Task: estimate the r²SCAN+rVV10 with HSE06 band edges result for rhombohedral BaSiF6 (11-20) on top of cubic PbF2 (111) (remark: this method missed its lab check).
Answer: conduction band lineup (BaSiF6 measured from PbF2) 2.37 eV